Relaxed structures from a DFT study of Mn on Al's site in GaAl7N8 (Cm)

They can include metastable forms and reference structures, such as a clean host or a free molecule. Learned potentials proposed many of the starting structures, and made any amorphous part.

A periodic cell (Al27Ga4MnN32, charge +2, atomic moments summing to 1.9 μB), relaxed in r2SCAN with forces of up to 0.10 eV/Å left:
64
Lattice="-5.0094 -6.2314 -5.3961 5.0094 -6.2314 5.3961 -5.0098 -6.2314 5.3975" pbc="T T T"
Al -5.018 -7.799 -2.687
Al -2.482 -9.359 -1.794
N -4.39 -9.349 -1.827
Al -2.538 -6.283 -1.794
N -4.421 -6.239 -1.799
Al -4.946 -12.453 0.008
N -1.94 -12.458 0.011
N -6.935 -12.406 0.04
N -6.984 -9.407 0.041
Ga -4.947 -9.352 0.006
N -1.879 -9.351 0.015
Al -5.007 -6.232 0.008
N -1.958 -6.224 -0.017
Ga -0.005 -6.218 -0.003
N -1.905 -3.121 -0.01
Mn -7.506 -10.907 0.907
N -4.378 -10.933 0.923
Al -2.486 -10.899 0.912
N 0.703 -10.879 0.923
N -4.399 -7.763 0.921
Al -2.494 -7.786 0.908
N 0.608 -7.811 0.928
Al -2.512 -4.67 0.894
N 0.614 -4.643 0.923
N 0.604 -1.595 0.928
N -6.931 -10.904 2.632
N -6.906 -14.025 2.708
Al -5.007 -14.014 2.7
N -1.905 -14.036 2.717
Al -4.951 -10.904 2.693
N -1.879 -10.901 2.7
Al -5.008 -7.788 2.7
N -1.905 -7.782 2.714
Al -0.007 -7.783 2.708
N -1.897 -4.668 2.692
Al 0.005 -4.672 2.697
Al 0.007 -10.903 2.758
Al -2.537 -15.596 3.548
Al -2.512 -6.212 3.549
N -4.419 -15.579 3.593
N -4.393 -12.456 3.556
Al -2.49 -12.466 3.597
N -4.427 -9.351 3.592
Al -2.513 -9.343 3.592
N 0.622 -9.339 3.561
Al 2.496 -9.292 3.609
N -4.388 -6.228 3.557
N 0.585 -6.228 3.606
Al 2.498 -6.217 3.598
Al -4.998 -15.531 5.374
N -1.905 -12.477 5.397
Al -5.007 -9.36 5.397
N -1.959 -9.333 5.392
Ga -0.007 -9.346 5.403
Ga -5.019 -6.285 5.367
Al -2.529 -13.979 6.341
Al -2.507 -10.907 6.302
N 0.605 -10.935 6.317
Al -2.529 -7.823 6.342
N 0.609 -7.753 6.317
Al 2.509 -7.798 6.307
N -1.897 -14.005 8.104
N -1.905 -10.908 8.097
Al -0.011 -10.905 8.09

A periodic cell (Al27Ga4MnN32, atomic moments summing to 3.7 μB), relaxed in r2SCAN with forces of up to 0.11 eV/Å left:
64
Lattice="-5.0094 -6.2314 -5.3961 5.0094 -6.2314 5.3961 -5.0098 -6.2314 5.3975" pbc="T T T"
Al -5.007 -7.789 -2.694
Al -2.486 -9.352 -1.804
N -4.384 -9.347 -1.838
N -4.42 -6.233 -1.795
Al -2.516 -6.25 -1.781
Al -2.489 -3.109 -1.779
N -6.985 -9.272 -0.058
N -1.949 -12.452 -0.001
Ga -5.019 -9.348 -0.007
N -1.906 -9.349 0
Al -5.005 -6.231 0.007
N -1.959 -6.244 0.017
Ga -0.008 -6.223 0.001
N -1.896 -3.108 0.02
Mn -7.512 -10.886 0.91
N -4.416 -10.938 0.925
Al -2.512 -10.897 0.907
N 0.584 -10.838 0.929
N -4.404 -7.765 0.921
Al -2.507 -7.801 0.909
N 0.608 -7.807 0.925
Al -2.499 -4.672 0.904
N 0.612 -4.639 0.925
N 0.619 -1.583 0.924
N -6.908 -14.022 2.706
Al -5.008 -14.013 2.698
N -1.893 -14.014 2.69
Al -5.006 -10.915 2.719
N -1.895 -10.901 2.699
Al 0.004 -10.893 2.73
Al -5.007 -7.792 2.703
N -1.899 -7.807 2.691
Al -0.001 -7.789 2.704
N -1.898 -4.671 2.699
Al 0.002 -4.672 2.703
N -6.9 -10.923 2.808
N -4.424 -15.575 3.586
Al -2.523 -15.57 3.558
N -4.376 -12.468 3.565
Al -2.482 -12.464 3.599
N -4.416 -9.348 3.6
Al -2.51 -9.349 3.596
N 0.626 -9.338 3.57
N -4.381 -6.232 3.556
Al -2.481 -6.241 3.586
N 0.602 -6.23 3.592
Al 2.503 -6.23 3.591
Al -5.01 -15.544 5.384
N -1.899 -12.452 5.401
N -1.955 -9.364 5.397
Al -5.001 -9.345 5.403
Ga -0.005 -9.347 5.404
N -1.864 -6.32 5.35
Ga -5.004 -6.236 5.389
Al 0.011 -6.248 5.391
Al -2.515 -13.992 6.309
Al -2.505 -10.91 6.305
N 0.617 -10.937 6.32
Al -2.494 -7.8 6.302
N 0.625 -7.762 6.322
Al 2.515 -7.785 6.301
N -1.898 -14.019 8.101
N -1.897 -10.911 8.098
Al 0.001 -10.908 8.096

A periodic cell (Al27Ga4MnN32, charge -2, atomic moments summing to 3.9 μB), relaxed in r2SCAN with forces of up to 0.11 eV/Å left:
64
Lattice="-5.0094 -6.2314 -5.3961 5.0094 -6.2314 5.3961 -5.0098 -6.2314 5.3975" pbc="T T T"
Al -5.011 -7.786 -2.693
N -4.379 -9.353 -1.85
Al -2.541 -6.218 -1.936
Al -2.486 -9.356 -1.8
Al -7.505 -9.349 -1.792
N -4.467 -6.235 -1.768
Al -2.48 -3.098 -1.778
N -6.938 -9.252 -0.056
Ga -0.005 -12.46 0.013
Ga -5.046 -9.357 0.003
N -1.923 -9.337 -0.011
Al -0.007 -9.335 -0.006
N -1.986 -6.24 -0.036
Ga -0.038 -6.232 -0.026
N -1.906 -3.096 0.029
N -4.371 -10.937 0.924
Al -2.468 -10.893 0.916
N 0.392 -10.852 0.922
N -4.4 -7.756 0.932
Al -2.516 -7.791 0.873
N 0.61 -7.808 0.91
Al -2.506 -4.675 0.874
N 0.602 -4.648 0.909
N 0.577 -1.61 0.918
Mn -7.567 -11.128 1.037
N -6.855 -14.074 2.736
Al -4.985 -14.027 2.707
N -1.894 -14.011 2.697
Al -4.973 -10.894 2.72
N -1.926 -10.89 2.74
Al -0.018 -10.907 2.709
Al -5.001 -7.789 2.706
N -1.89 -7.807 2.651
Al 0.004 -7.792 2.687
N -1.895 -4.668 2.669
Al 0.002 -4.672 2.69
N -6.792 -10.849 2.912
N -4.4 -15.586 3.596
N -4.356 -12.474 3.562
Al -2.473 -12.465 3.62
N -4.385 -9.32 3.61
Al -2.498 -9.319 3.621
N 0.621 -9.34 3.57
N -4.376 -6.231 3.558
Al -2.468 -6.242 3.561
N 0.625 -6.229 3.561
Al 2.51 -6.23 3.584
N -1.783 -6.379 5.238
Al -0.006 -12.462 5.417
N -1.908 -12.437 5.428
Al -5.012 -9.35 5.393
N -1.975 -9.321 5.432
Ga -0.031 -9.326 5.41
Al 0.038 -6.239 5.377
N 3.032 -6.237 5.385
Al -2.5 -14.028 6.294
Al -2.511 -10.886 6.308
N 0.608 -10.927 6.324
N 0.639 -7.761 6.328
Al 2.517 -7.783 6.312
Al -2.525 -7.66 6.358
N -1.891 -14.007 8.102
N -1.888 -10.913 8.099
Al 0.012 -10.904 8.106

A periodic cell (Al27Ga4MnN32, charge -4, atomic moments summing to 2.6 μB), relaxed in r2SCAN with forces of up to 0.20 eV/Å left:
64
Lattice="-5.0094 -6.2314 -5.3961 5.0094 -6.2314 5.3961 -5.0098 -6.2314 5.3975" pbc="T T T"
Al -5.027 -7.808 -2.698
Al -2.6 -6.139 -2.014
Al -2.567 -3.203 -1.998
N -4.375 -9.368 -1.868
Al -7.508 -9.357 -1.811
Al -2.491 -9.334 -1.809
N -4.56 -6.317 -1.705
N -6.914 -9.286 -0.099
N -2.012 -6.228 -0.059
Ga -0.057 -6.223 -0.057
Al -5 -12.442 -0.004
Ga -5.035 -9.382 0.002
N -1.928 -9.307 -0.026
N -1.939 -3.115 -0.044
N 0.285 -10.868 0.824
Al -2.525 -4.667 0.838
N -4.279 -10.936 0.895
Al -2.366 -10.897 0.915
N -4.398 -7.782 0.948
Al -2.522 -7.771 0.867
N 0.567 -7.794 0.905
N 0.584 -4.646 0.897
N 0.563 -1.623 0.908
Mn -7.765 -10.906 1.356
N -1.899 -7.778 2.649
N -1.904 -4.67 2.645
N -6.86 -14.051 2.735
Al -4.986 -13.993 2.715
N -1.9 -14.043 2.658
Al -4.792 -10.907 2.707
Al 0.172 -10.905 2.697
Al -4.988 -7.806 2.719
Al -0.016 -7.778 2.695
Al -0.01 -4.672 2.674
N -1.872 -10.897 2.751
N -6.541 -10.908 2.92
N -4.364 -6.231 3.541
N -4.404 -15.574 3.579
N -4.266 -12.499 3.581
Al -2.386 -12.486 3.639
N -4.305 -9.307 3.616
Al -2.424 -9.319 3.633
Al -2.465 -6.224 3.59
N 0.612 -6.21 3.561
Al 2.502 -6.238 3.589
N 0.507 -9.267 3.656
N -1.813 -6.322 5.279
Al -5.028 -15.548 5.372
Al -5.04 -9.361 5.352
Ga -5.016 -6.258 5.378
N 3.035 -6.259 5.374
N -1.936 -12.485 5.484
Al -0.046 -12.496 5.458
N -2.001 -9.317 5.476
Ga -0.065 -9.305 5.454
Al -2.528 -10.906 6.316
N 0.588 -10.935 6.332
Al 2.502 -7.81 6.269
N 0.626 -7.734 6.345
Al -2.539 -14.163 6.365
Al -2.542 -7.616 6.367
N -1.855 -13.981 8.132
N -1.896 -10.906 8.112
Al 0.004 -10.905 8.111

A periodic cell (Al27Ga4MnN32, charge -3, atomic moments summing to 3.1 μB), relaxed in r2SCAN with forces of up to 0.20 eV/Å left:
64
Lattice="-5.0094 -6.2314 -5.3961 5.0094 -6.2314 5.3961 -5.0098 -6.2314 5.3975" pbc="T T T"
Al -5.025 -7.809 -2.689
Al -2.587 -6.164 -1.987
N -4.389 -9.372 -1.855
Al -7.512 -9.355 -1.784
Al -2.501 -9.341 -1.809
Al -2.489 -3.154 -1.817
N -4.521 -6.304 -1.721
Al -4.998 -12.447 -0.008
Ga -5.051 -9.379 0.011
N -6.944 -9.263 -0.05
N -1.938 -9.306 -0.029
N -1.995 -6.229 -0.05
Ga -0.043 -6.23 -0.044
N -1.912 -3.104 0.014
N 0.277 -10.862 0.814
N -4.303 -10.938 0.907
Al -2.379 -10.895 0.909
N -4.407 -7.772 0.944
Al -2.526 -7.775 0.869
N 0.597 -7.812 0.905
Al -2.514 -4.676 0.869
N 0.596 -4.652 0.906
N 0.571 -1.62 0.918
Mn -7.748 -11.03 1.283
N -6.864 -14.056 2.734
Al -4.99 -14.007 2.704
N -1.901 -14.033 2.685
Al -4.858 -10.901 2.707
N -1.863 -10.892 2.744
Al 0.143 -10.932 2.669
Al -5.002 -7.809 2.708
N -1.891 -7.792 2.651
Al -0.004 -7.791 2.689
N -1.905 -4.669 2.666
Al -0.011 -4.679 2.684
N -6.635 -10.853 2.923
N -4.376 -6.242 3.532
N -4.405 -15.575 3.574
N -4.302 -12.488 3.57
Al -2.416 -12.466 3.619
N -4.338 -9.314 3.617
Al -2.452 -9.324 3.62
N 0.607 -9.307 3.599
Al -2.469 -6.234 3.589
N 0.61 -6.225 3.561
Al 2.495 -6.242 3.582
N -1.815 -6.32 5.278
Al -5.041 -15.55 5.355
Al -0.023 -12.481 5.44
N -1.918 -12.439 5.45
Al -5.013 -9.359 5.38
N -1.98 -9.312 5.446
Ga -0.04 -9.315 5.418
Ga -5.019 -6.259 5.372
N 3.029 -6.264 5.368
Al -2.511 -14.043 6.298
Al -2.517 -10.883 6.313
N 0.599 -10.928 6.324
Al 2.504 -7.793 6.301
N 0.628 -7.745 6.33
Al -2.535 -7.622 6.362
N -1.896 -14.021 8.104
N -1.897 -10.913 8.107
Al 0.005 -10.904 8.107

A periodic cell (Al27Ga4MnN32, charge -1, atomic moments summing to 4.5 μB), relaxed in r2SCAN:
64
Lattice="-5.0094 -6.2314 -5.3961 5.0094 -6.2314 5.3961 -5.0098 -6.2314 5.3975" pbc="T T T"
Al -5.005 -7.785 -2.698
N -4.376 -9.345 -1.853
Al -2.49 -9.342 -1.809
N -4.419 -6.23 -1.792
Al -2.506 -6.226 -1.786
Al -2.481 -3.117 -1.782
N -6.92 -9.219 -0.077
Ga -5.016 -9.341 -0.006
N -1.925 -9.335 -0.013
Al -0.013 -9.342 0
Al -5.003 -6.23 0.01
N -1.957 -6.241 0.024
Ga -0.007 -6.232 0
N -1.899 -3.101 0.028
Mn -7.524 -10.919 0.914
N -4.392 -10.937 0.924
Al -2.487 -10.9 0.905
N 0.433 -10.871 0.923
N -4.392 -7.752 0.929
Al -2.508 -7.799 0.905
N 0.615 -7.819 0.92
Al -2.496 -4.668 0.908
N 0.611 -4.641 0.922
N 0.617 -1.588 0.921
N -6.906 -14.013 2.703
Al -5.006 -14.014 2.702
N -1.891 -14.006 2.685
Al -5 -10.907 2.717
N -1.922 -10.9 2.719
Al -0.02 -10.901 2.708
Al -5.006 -7.788 2.702
N -1.893 -7.812 2.682
Al 0.003 -7.796 2.698
N -1.898 -4.669 2.702
Al 0 -4.67 2.702
N -6.85 -10.908 2.868
N -4.42 -15.575 3.593
Al -2.508 -15.562 3.584
N -4.372 -12.473 3.568
Al -2.484 -12.465 3.606
N -4.406 -9.334 3.605
Al -2.511 -9.344 3.602
N 0.625 -9.347 3.566
N -4.382 -6.233 3.556
Al -2.479 -6.248 3.589
N 0.603 -6.231 3.578
Al 2.497 -6.232 3.585
N -1.842 -6.371 5.316
N -1.897 -12.441 5.408
N -1.954 -9.369 5.402
Al -5.004 -9.343 5.401
Ga -0.005 -9.346 5.401
Al 0.012 -6.242 5.39
N 3.03 -6.238 5.381
Ga 4.992 -6.232 5.392
Al -2.497 -14.008 6.296
Al -2.505 -10.908 6.307
N 0.62 -10.934 6.323
Al -2.494 -7.793 6.293
N 0.622 -7.766 6.326
Al 2.506 -7.784 6.303
N -1.897 -14.016 8.101
N -1.892 -10.907 8.099
Al 0.009 -10.907 8.103

A periodic cell (Al27Ga4MnN32, charge +1, atomic moments summing to 2.8 μB), relaxed in r2SCAN with forces of up to 0.10 eV/Å left:
64
Lattice="-5.0094 -6.2314 -5.3961 5.0094 -6.2314 5.3961 -5.0098 -6.2314 5.3975" pbc="T T T"
Al -5.013 -7.791 -2.691
Al -2.484 -9.354 -1.801
N -4.386 -9.348 -1.835
Al -2.525 -6.26 -1.771
N -4.419 -6.239 -1.792
Al -4.974 -12.455 -0.002
N -1.948 -12.452 0
N -6.984 -9.359 -0.041
Ga -4.99 -9.35 -0.007
N -1.889 -9.356 0.007
Al -5.005 -6.235 0.009
N -1.957 -6.241 0.015
Ga -0.005 -6.227 0.002
N -1.902 -3.108 0.015
Al 0.005 -3.119 0.004
Mn -7.473 -10.9 0.926
N -4.406 -10.932 0.932
Al -2.502 -10.9 0.912
N 0.671 -10.873 0.926
N -4.403 -7.77 0.921
Al -2.499 -7.801 0.912
N 0.611 -7.82 0.925
Al -2.505 -4.671 0.898
N 0.614 -4.642 0.921
N 0.61 -1.584 0.924
N -6.909 -14.016 2.707
Al -5.009 -14.011 2.7
N -1.901 -14.021 2.699
Al -4.99 -10.908 2.72
N -1.879 -10.899 2.699
Al 0.018 -10.904 2.738
Al -5.01 -7.794 2.701
N -1.901 -7.792 2.707
Al -0.002 -7.791 2.706
N -1.897 -4.668 2.689
Al 0.003 -4.671 2.696
N -6.921 -10.917 2.765
Al -2.53 -15.582 3.543
N -4.424 -15.578 3.586
N -4.383 -12.462 3.563
Al -2.484 -12.463 3.596
N -4.419 -9.348 3.599
Al -2.509 -9.345 3.595
N 0.624 -9.341 3.567
Al 2.509 -9.323 3.625
N -4.391 -6.229 3.551
Al -2.504 -6.22 3.554
N 0.589 -6.229 3.598
Al 2.498 -6.226 3.588
Al -4.996 -15.552 5.379
N -1.902 -12.47 5.399
N -1.957 -9.337 5.397
Ga -0.005 -9.344 5.402
Ga -5.012 -6.256 5.375
N -1.915 -6.209 5.376
Al -2.518 -14 6.319
Al -2.507 -10.907 6.301
N 0.61 -10.936 6.315
Al -2.517 -7.799 6.324
Al 2.507 -7.785 6.302
N 0.607 -7.748 6.315
N -1.9 -14.021 8.101
N -1.903 -10.909 8.094
Al -0.008 -10.906 8.088

A periodic cell (Al27Ga4MnN32, charge +3, atomic moments summing to 1.1 μB), relaxed in r2SCAN with forces of up to 0.13 eV/Å left:
64
Lattice="-5.0094 -6.2314 -5.3961 5.0094 -6.2314 5.3961 -5.0098 -6.2314 5.3975" pbc="T T T"
Al -5.025 -7.792 -2.685
Al -2.488 -9.361 -1.795
N -4.4 -9.346 -1.828
Al -2.546 -6.293 -1.786
N -4.422 -6.238 -1.797
Al -4.93 -12.45 0.005
N -1.937 -12.458 0.01
Ga -4.924 -9.353 0.001
N -1.885 -9.351 0.012
N -1.958 -6.23 -0.015
N -1.902 -3.122 -0.01
N -6.95 -12.382 0.062
N -7.017 -9.43 0.065
Mn -7.506 -10.907 0.912
N -4.372 -10.93 0.918
Al -2.479 -10.901 0.916
N 0.738 -10.881 0.927
N -4.408 -7.766 0.917
Al -2.496 -7.788 0.912
N 0.61 -7.82 0.93
Al -2.514 -4.669 0.892
N 0.618 -4.646 0.925
N 0.605 -1.592 0.931
N -6.929 -10.911 2.599
N -6.906 -14.026 2.708
Al -5.004 -14.009 2.696
N -1.911 -14.035 2.718
Al -4.936 -10.899 2.687
N -1.876 -10.899 2.7
Al -5.007 -7.795 2.699
N -1.905 -7.78 2.714
Al -0.009 -7.787 2.717
N -1.895 -4.67 2.69
Al 0.003 -4.675 2.698
Al 0.003 -10.901 2.774
Al -2.535 -15.6 3.532
Al -2.511 -6.212 3.538
N -4.416 -15.58 3.595
N -4.397 -12.453 3.556
Al -2.489 -12.463 3.598
N -4.424 -9.352 3.591
Al -2.511 -9.34 3.595
N 0.626 -9.341 3.563
Al 2.492 -9.281 3.62
N -4.384 -6.229 3.556
N 0.583 -6.23 3.605
Al 2.495 -6.214 3.598
Al -5.015 -15.523 5.36
N -1.908 -12.476 5.398
Al -0.002 -12.46 5.406
Ga -5.015 -12.443 5.388
Al -5.007 -9.365 5.391
N -1.958 -9.328 5.393
Ga -0.007 -9.345 5.405
Ga -5.027 -6.301 5.35
Al -2.501 -10.904 6.3
N 0.606 -10.934 6.317
Al -2.53 -7.828 6.344
Al 2.51 -7.799 6.308
N 0.607 -7.748 6.315
Al -2.524 -13.967 6.351
N -1.895 -14.005 8.107
N -1.907 -10.905 8.097
Al -0.013 -10.908 8.088

A periodic cell (Al27Ga4MnN32, charge +4), relaxed in r2SCAN with forces of up to 0.11 eV/Å left:
64
Lattice="-5.0094 -6.2314 -5.3961 5.0094 -6.2314 5.3961 -5.0098 -6.2314 5.3975" pbc="T T T"
Al -5.039 -7.855 -2.743
N -4.459 -6.115 -1.874
Al -7.524 -9.369 -1.801
N -4.386 -9.329 -1.824
Al -2.489 -9.346 -1.814
Al -2.413 -6.22 -1.814
Al -2.389 -3.127 -1.805
N -6.924 -12.455 0.009
N -6.987 -9.358 0.008
Ga -5.016 -9.344 0.001
N -1.898 -9.34 0.003
N -1.971 -6.232 -0.015
N -1.915 -3.115 -0.008
Al -2.517 -10.897 0.806
Al -7.409 -10.912 0.921
N -4.378 -10.936 0.924
N -4.406 -7.753 0.907
Al -2.517 -7.786 0.896
N 0.62 -7.814 0.922
Al -2.491 -4.67 0.91
N 0.602 -4.645 0.926
N 0.621 -1.593 0.916
N 0.557 -10.877 1.068
N -6.911 -14.008 2.704
Al -5 -14.022 2.698
N -1.898 -14.03 2.695
N -6.877 -10.906 2.702
Al -4.977 -10.905 2.697
N -1.733 -10.898 2.697
Mn 0.005 -10.904 2.699
Al -5.003 -7.786 2.693
N -1.901 -7.786 2.694
Al -0.031 -7.725 2.655
N -1.892 -4.668 2.697
Al 0.001 -4.67 2.708
N 0.567 -9.468 3.488
N -4.419 -15.583 3.608
N -4.361 -12.458 3.553
Al -2.5 -12.55 3.646
N -4.398 -9.35 3.588
Al -2.529 -9.259 3.637
N -4.384 -6.222 3.57
Al -2.485 -6.207 3.598
N 0.591 -6.247 3.605
Al 2.493 -6.23 3.577
Ga -5.053 -6.328 5.346
Al -5.036 -15.499 5.365
N -1.899 -12.462 5.403
Ga -5.015 -12.443 5.389
Al -5.007 -9.368 5.391
N -1.958 -9.349 5.397
Al 0.005 -6.235 5.395
N 3.057 -6.235 5.397
Al -0.025 -12.446 5.475
Ga -0.043 -9.361 5.49
Al -2.498 -14.027 6.311
Al -2.521 -10.912 6.313
N 0.622 -10.931 6.323
Al -2.496 -7.773 6.31
N 0.607 -7.769 6.3
Al 2.496 -7.801 6.295
N -1.907 -14.026 8.104
N -1.907 -10.909 8.098
Al -0.012 -10.901 8.112

A periodic cell (Al27Ga4MnN32, charge +2, atomic moments summing to 1.9 μB), relaxed in r2SCAN:
64
Lattice="-5.0094 -6.2314 -5.3961 5.0094 -6.2314 5.3961 -5.0098 -6.2314 5.3975" pbc="T T T"
Al -5.032 -7.829 -2.73
Al -7.525 -9.361 -1.801
N -4.385 -9.334 -1.831
Al -2.488 -9.343 -1.806
N -4.434 -6.173 -1.839
Al -2.451 -6.224 -1.81
Al -2.429 -3.125 -1.807
N -6.92 -12.457 0.012
N -6.977 -9.352 0.006
Ga -5.014 -9.345 0.001
N -1.901 -9.34 0.002
Al -0.017 -9.296 -0.009
N -1.964 -6.226 -0.01
N -1.907 -3.117 -0.008
Ga -0.034 -0.057 -0.022
Al -2.499 -10.9 0.849
Al -7.457 -10.907 0.917
N -4.378 -10.936 0.924
N -4.401 -7.75 0.909
Al -2.509 -7.784 0.897
N 0.615 -7.809 0.915
Al -2.497 -4.667 0.912
N 0.607 -4.644 0.923
N 0.614 -1.593 0.916
N 0.588 -10.878 0.991
N -6.908 -14.01 2.701
Al -5 -14.022 2.702
N -1.902 -14.034 2.696
N -6.887 -10.909 2.701
Al -4.988 -10.907 2.697
N -1.812 -10.9 2.698
Mn 0.015 -10.898 2.699
Al -5.001 -7.785 2.697
N -1.903 -7.784 2.696
Al -0.023 -7.752 2.662
N -1.896 -4.67 2.702
Al -0.001 -4.67 2.702
N -4.362 -12.458 3.549
N 0.601 -9.404 3.523
N -4.421 -15.585 3.61
Al -2.482 -12.512 3.621
N -4.399 -9.351 3.587
Al -2.51 -9.297 3.616
N -4.386 -6.226 3.574
Al -2.487 -6.218 3.6
N 0.59 -6.245 3.6
Al 2.493 -6.235 3.583
N -1.9 -12.462 5.403
Ga -5.011 -12.45 5.388
Al -0.015 -12.446 5.444
Al -5 -9.36 5.394
N -1.959 -9.351 5.4
Ga -0.032 -9.362 5.447
Al 0.005 -6.234 5.398
N 3.049 -6.238 5.392
Al -2.503 -14.019 6.306
Al -2.516 -10.912 6.311
N 0.615 -10.932 6.327
Al -2.502 -7.784 6.304
N 0.607 -7.77 6.305
Al 2.498 -7.802 6.295
N -1.901 -14.025 8.101
N -1.904 -10.908 8.101
Al -0.007 -10.907 8.11

A periodic cell (Al27Ga4MnN32, atomic moments summing to 3.7 μB), relaxed in r2SCAN with forces of up to 0.12 eV/Å left:
64
Lattice="-5.0094 -6.2314 -5.3961 5.0094 -6.2314 5.3961 -5.0098 -6.2314 5.3975" pbc="T T T"
Al -5.015 -7.805 -2.69
N -4.384 -9.357 -1.838
Al -2.492 -9.345 -1.806
Al -2.509 -6.233 -1.79
Al -2.462 -3.104 -1.791
N -4.414 -6.3 -1.727
N -6.915 -12.458 0.002
N -6.963 -9.339 -0.006
Ga -5.012 -9.344 -0.003
N -1.908 -9.343 -0.004
Al -5.008 -6.243 0.037
N -1.95 -6.23 0.007
Ga -0.002 -6.223 0.003
N -1.887 -3.115 0.013
N 0.611 -10.839 0.837
Al -7.504 -10.896 0.9
N -4.405 -10.935 0.916
Al -2.515 -10.907 0.877
N -4.391 -7.771 0.939
Al -2.502 -7.794 0.907
N 0.615 -7.811 0.917
Al -2.5 -4.669 0.907
N 0.62 -4.638 0.924
N 0.616 -1.578 0.926
N -6.912 -14.014 2.701
Al -5.011 -14.012 2.696
N -1.901 -14.035 2.699
N -6.915 -10.91 2.702
Al -5.007 -10.913 2.699
N -1.956 -10.939 2.674
Mn 0.009 -10.924 2.687
Al -4.999 -7.792 2.707
N -1.89 -7.802 2.702
Al 0.013 -7.784 2.697
N -1.899 -4.674 2.701
Al 0 -4.671 2.699
N -4.419 -15.567 3.579
Al -2.515 -15.584 3.59
N -4.391 -12.465 3.564
Al -2.497 -12.489 3.602
N -4.415 -9.354 3.601
Al -2.509 -9.351 3.591
N 0.683 -9.28 3.594
N -4.378 -6.233 3.553
Al -2.483 -6.235 3.594
N 0.593 -6.222 3.593
Al 2.497 -6.233 3.584
Al -5.015 -15.545 5.372
N -1.905 -12.464 5.404
Al -4.995 -9.344 5.408
N -1.952 -9.348 5.391
Ga 0.005 -9.346 5.399
Al 0.004 -6.23 5.393
N 3.051 -6.236 5.384
Al -2.502 -14.018 6.304
Al -2.499 -10.908 6.302
N 0.615 -10.935 6.324
Al -2.5 -7.781 6.3
Al 2.505 -7.792 6.3
N 0.612 -7.749 6.32
N -1.884 -14.012 8.094
N -1.895 -10.907 8.097
Al 0.005 -10.904 8.1
Ga -0.011 -12.464 10.78

A periodic cell (Al27Ga4MnN32, charge -2, atomic moments summing to 3.8 μB), relaxed in r2SCAN with forces of up to 0.11 eV/Å left:
64
Lattice="-5.0094 -6.2314 -5.3961 5.0094 -6.2314 5.3961 -5.0098 -6.2314 5.3975" pbc="T T T"
Al -5.02 -7.7 -2.742
N -4.393 -9.332 -1.871
Al -2.504 -9.333 -1.815
Al -2.491 -6.237 -1.786
Al -2.502 -3.121 -1.802
N -4.317 -6.379 -1.654
N -6.922 -9.316 -0.018
Ga -4.989 -9.314 -0.03
N -1.907 -9.341 -0.006
Al -4.988 -6.245 0.034
N -1.932 -6.23 0.028
Ga 0.003 -6.229 0.006
N -1.895 -3.122 0.017
Ga -0.044 -12.437 0.188
Al -7.456 -10.891 0.888
N -4.429 -10.924 0.889
Al -2.528 -10.909 0.9
Al -2.501 -7.792 0.921
N 0.618 -7.805 0.919
Al -2.507 -4.673 0.916
N 0.622 -4.649 0.921
N 0.671 -1.66 0.902
N -4.386 -7.769 0.975
Mn -0.06 -11.108 2.549
N -6.885 -14.019 2.695
Al -5.002 -14.013 2.688
N -1.928 -14.04 2.702
N -6.877 -10.911 2.704
Al -4.97 -10.902 2.696
N -2.12 -10.883 2.701
Al -5.015 -7.776 2.742
N -1.903 -7.785 2.714
Al 0.006 -7.805 2.71
N -1.909 -4.673 2.712
Al -0.006 -4.656 2.695
N -4.421 -15.558 3.568
Al -2.52 -15.578 3.598
N -4.404 -12.475 3.571
Al -2.498 -12.46 3.583
N -4.44 -9.337 3.611
Al -2.529 -9.341 3.599
N 0.668 -9.257 3.607
N -4.41 -6.236 3.609
Al -2.518 -6.231 3.621
N 0.583 -6.21 3.567
Al 2.484 -6.234 3.571
Al -4.996 -15.55 5.372
N -1.898 -12.463 5.4
Al -5.001 -9.358 5.401
N -1.936 -9.355 5.391
Ga 0.017 -9.36 5.368
N -1.87 -6.245 5.397
Al 0.024 -6.236 5.375
N 2.986 -6.237 5.36
N -4.254 -17.013 6.118
Al -2.498 -14.021 6.297
Al -2.494 -10.903 6.293
N 0.614 -10.94 6.348
Al -2.476 -7.797 6.296
N 0.611 -7.751 6.321
Al 2.496 -7.788 6.298
N -1.896 -14.014 8.086
N -1.901 -10.903 8.092
Al 0.003 -10.917 8.132

A periodic cell (Al27Ga4MnN32, charge -4, atomic moments summing to 2.4 μB), relaxed in r2SCAN with forces of up to 0.25 eV/Å left:
64
Lattice="-5.0094 -6.2314 -5.3961 5.0094 -6.2314 5.3961 -5.0098 -6.2314 5.3975" pbc="T T T"
Al -5.026 -7.675 -2.747
N -4.416 -9.338 -1.92
Al -2.538 -9.314 -1.86
Al -2.523 -6.211 -1.801
Al -2.488 -3.147 -1.804
N -4.349 -6.332 -1.692
N -2.036 -9.253 -0.091
N -6.832 -9.3 -0.031
Ga -4.907 -9.309 -0.042
Al -4.989 -6.228 0.006
N -1.945 -6.208 0.025
Ga -0.004 -6.239 0.001
N -1.892 -3.135 0.031
Al 0.007 -3.103 0.01
Al -0.074 -9.426 0.189
Ga -0.1 -12.337 0.289
Al -7.246 -10.901 0.906
N -4.381 -10.926 0.881
Al -2.353 -10.901 0.897
Al -2.527 -7.77 0.91
N 0.648 -7.783 0.888
Al -2.52 -4.671 0.929
N 0.612 -4.641 0.908
N 0.67 -1.636 0.901
N -4.401 -7.734 0.981
Mn -0.24 -10.872 2.225
Al -0.041 -7.936 2.639
N -1.935 -14.052 2.707
N -6.902 -13.998 2.676
Al -5.021 -14.045 2.734
N -6.778 -10.916 2.744
Al -4.87 -10.909 2.702
N -1.953 -7.764 2.717
N -1.931 -4.67 2.722
Al -0.028 -4.679 2.682
N -2.204 -10.905 2.784
Al -5.016 -7.759 2.754
N 0.546 -6.26 3.501
Al 2.435 -6.27 3.53
N -4.456 -15.581 3.646
Al -2.547 -15.586 3.639
N -4.397 -12.505 3.581
Al -2.497 -12.486 3.61
N -4.437 -9.314 3.625
Al -2.532 -9.329 3.605
N 0.689 -9.297 3.639
N -4.43 -6.223 3.644
Al -2.53 -6.22 3.654
N 2.834 -6.315 5.304
N -1.892 -12.466 5.414
Ga 0.013 -9.373 5.38
N -1.942 -9.349 5.401
N -1.776 -6.268 5.381
Al 0.128 -6.263 5.356
N -3.975 -17.021 6.159
Al -2.486 -14.046 6.286
Al -2.505 -10.907 6.285
Al -2.473 -7.767 6.283
Al 2.473 -7.812 6.304
N 0.603 -10.945 6.375
N 0.597 -7.794 6.365
N -1.893 -14.04 8.073
N -1.925 -10.912 8.082
Al -0.017 -10.912 8.172
